First-principles data

WC predicts that HgGeO3 in R32, No. 155 (biaxial ε∥ = -3%, (0001) plane) has an energy difference ΔE with respect to the unstrained lattice of 25.77 meV/atom and an average in-plane stress (tensile positive) of -11.67 GPa.
PET-OMAD-S+D3(BJ) (machine-learned potential) predicts that InGa4As2Sb3 in I-4m2 (+1.6% biaxial strain in the (001) plane) has an energy difference ΔE with respect to the unstrained lattice of 2.897 meV/atom and an average in-plane stress (tensile positive) of 1.094 GPa.
PET-OMat-S (machine-learned potential) predicts that titanium in Fm-3m, No. 225 (biaxial ε∥ = -1.5%, (110) plane) has an energy difference ΔE with respect to the unstrained lattice of 3.806 meV/atom and an average in-plane stress (tensile positive) of -2.601 GPa.
DFT-PBE gives a two-dimensional structure of germanium monosulfide (-1% equibiaxial in-plane strain) an energy difference ΔE with respect to the unstrained lattice of 1.713 meV/atom and an average in-plane stress σ2D (+ tensile, − compressive) of -0.522 N/m.
PET-OMat-S (machine-learned potential) predicts that Ru3TiO8 in Immm, No. 71 (biaxial ε∥ = -0.8%, (001) plane) has an energy difference ΔE with respect to the unstrained lattice of 2.386 meV/atom and an average in-plane stress (tensile positive) of -4.567 GPa.
DFT-PBE gives Ga2BAs3 in Imm2, No. 44 (biaxially strained by -3% in the (010) plane, cell otherwise fixed) an energy difference ΔE with respect to the unstrained lattice of 23.80 meV/atom and an average in-plane stress (tensile positive) of -6.586 GPa.
DFT-PBE predicts that BiLiS2 in P4/mmm, No. 123 (biaxial ε∥ = +0.75%, (001) plane) has an energy difference ΔE with respect to the unstrained lattice of 0.918 meV/atom and an average in-plane stress (tensile positive) of 0.999 GPa.
DFT-PBE predicts that YNbO4 in P2/c (+1.5% biaxial strain in the (010) plane) has an energy difference ΔE with respect to the unstrained lattice of 4.988 meV/atom and an average in-plane stress (tensile positive) of 4.260 GPa.
DFT-PBEsol predicts that LaAlO3 in Imma (+2.25% shear strain between [100] and [010]) has an energy difference ΔE with respect to the unstrained lattice of 1.741 meV/atom and a tangential stress of 2.731 GPa.
DFT (LDA) gives Pb2Sn4S3Se3 in Pm (-1.5% uniaxial strain along [001], other dimensions held) an energy difference ΔE with respect to the unstrained lattice of 1.449 meV/atom and a stress along the uniaxial loading direction (positive for tension) of -1.317 GPa.
PET-OMat-S (machine-learned potential) gives W3Ti in C2/m, No. 12 (under uniaxial strain of +1% in the [010] direction) an energy difference ΔE with respect to the unstrained lattice of 1.040 meV/atom and a stress along the uniaxial loading direction (positive for tension) of 2.085 GPa.
SevenNet-0 (machine-learned potential) predicts that NiPtIr2Si4 in Pm, No. 6 (biaxially strained by +2.4% in the (100) plane, cell otherwise fixed) has an energy difference ΔE with respect to the unstrained lattice of 17.26 meV/atom and an average in-plane stress (tensile positive) of 7.676 GPa.
DFT-PBE gives HfSnO4 in Cmmm (+1% biaxial strain in the (001) plane) an energy difference ΔE with respect to the unstrained lattice of 2.255 meV/atom and an average in-plane stress (tensile positive) of 3.112 GPa.
PET-OMat-S (machine-learned potential) predicts that BaSrFeBiO6 in F-43m (+0.5% uniaxial strain along [110]) (remark: not the ground state; doubtful) has an energy difference ΔE with respect to the unstrained lattice of 0.195 meV/atom and a stress along the uniaxial loading direction (positive for tension) of 0.866 GPa.
SevenNet-0+D3(BJ) (machine-learned potential) gives SnCd3Sc2O8 in Cm, No. 8 (under uniaxial strain of +2% in the [001] direction) an energy difference ΔE with respect to the unstrained lattice of 1.531 meV/atom and a stress along the uniaxial loading direction (positive for tension) of 1.801 GPa.
PBE+D3(BJ) gives MoW3S2Se6 in P3m1, No. 156 (biaxial ε∥ = -1.6%, (0001) plane) an energy difference ΔE with respect to the unstrained lattice of 8.006 meV/atom and an average in-plane stress (tensile positive) of -4.189 GPa.
PET-OMat-S (machine-learned potential) predicts that Magnéli phase V5O9 (biaxially strained by +2.4% in the (001) plane, cell otherwise fixed) has an energy difference ΔE with respect to the unstrained lattice of 15.69 meV/atom and an average in-plane stress (tensile positive) of 9.235 GPa.
DFT-PBEsol gives In2SbAs in P-4m2, No. 115 (biaxial ε∥ = +1%, (001) plane) an energy difference ΔE with respect to the unstrained lattice of 0.886 meV/atom and an average in-plane stress (tensile positive) of 0.567 GPa.
GFN1-xTB (tight binding) predicts that C in Fd-3m (+1% biaxial strain in the (110) plane) has an energy difference ΔE with respect to the unstrained lattice of 4.698 meV/atom and an average in-plane stress (tensile positive) of 13.30 GPa.
MACE-MPA-0 (machine-learned potential) gives TiHfN2 in C2/m, No. 12 (biaxial ε∥ = +2.4%, (001) plane) an energy difference ΔE with respect to the unstrained lattice of 17.85 meV/atom and an average in-plane stress (tensile positive) of 10.77 GPa.
SevenNet-l3i5 (machine-learned potential) predicts that K8LiAlP4 in C2/m (+1.5% biaxial strain in the (010) plane, other dimensions held) has an energy difference ΔE with respect to the unstrained lattice of 1.489 meV/atom and an average in-plane stress (tensile positive) of 0.417 GPa.
DFT-PBE predicts that thortveitite-type cadmium pyroarsenate (biaxial ε∥ = +1.5%, (001) plane) has an energy difference ΔE with respect to the unstrained lattice of 1.717 meV/atom and an average in-plane stress (tensile positive) of 1.389 GPa.
PBEsol+D3(BJ) predicts that Cs4SeS4 in P-43m, No. 215 (biaxial ε∥ = +3%, (111) plane) has an energy difference ΔE with respect to the unstrained lattice of 4.745 meV/atom and an average in-plane stress (tensile positive) of 0.677 GPa.
PBE+D3(BJ) predicts that AgO4I in I-42m, No. 121 (biaxial ε∥ = +0.5%, (001) plane) has an energy difference ΔE with respect to the unstrained lattice of 0.094 meV/atom and an average in-plane stress (tensile positive) of 0.316 GPa.
r2SCAN+D3(BJ) predicts that TiSi2O6 in C2, No. 5 (biaxial ε∥ = +1.5%, (001) plane) has an energy difference ΔE with respect to the unstrained lattice of 1.255 meV/atom and an average in-plane stress (tensile positive) of 0.978 GPa.
PBEsol+D3(BJ) gives indium phosphide (biaxial ε∥ = +1%, (001) plane) an energy difference ΔE with respect to the unstrained lattice of 1.368 meV/atom and an average in-plane stress (tensile positive) of 0.864 GPa.
PET-OMAD-S (machine-learned potential) predicts that Ga5AlAs6 in P3m1 (+1.6% uniaxial strain along [1-100], other dimensions held) has an energy difference ΔE with respect to the unstrained lattice of 2.199 meV/atom and a stress along the uniaxial loading direction (positive for tension) of 1.900 GPa.
MACE-MPA-0 (machine-learned potential) predicts that a sheet of ZrTiSnSe6 (+2.4% biaxial strain in its plane) has an energy difference ΔE with respect to the unstrained lattice of 9.365 meV/atom and an average in-plane stress σ2D (+ tensile, − compressive) of 1.419 N/m.
WC gives InGaPAs in P3m1 (+5.4% shear strain between [1-100] and [11-20]) an energy difference ΔE with respect to the unstrained lattice of 7.189 meV/atom and a tangential stress of 1.792 GPa.
DFT-PBE predicts that TaVNb2O10 in P1 (-3% biaxial strain in the (010) plane) has an energy difference ΔE with respect to the unstrained lattice of 16.87 meV/atom and an average in-plane stress (tensile positive) of -6.406 GPa.
PET-OMat-S+D3(BJ) (machine-learned potential) gives MgMnSe2 in Cm (+1.5% biaxial strain in the (001) plane) an energy difference ΔE with respect to the unstrained lattice of 1.981 meV/atom and an average in-plane stress (tensile positive) of 0.818 GPa.
CHGNet 0.3.0 (machine-learned potential) predicts that Fe2Se3O9 in P63/m (+3% uniaxial strain along [0001]) (remark: not the ground state) has an energy difference ΔE with respect to the unstrained lattice of 2.963 meV/atom and a stress along the uniaxial loading direction (positive for tension) of 1.944 GPa.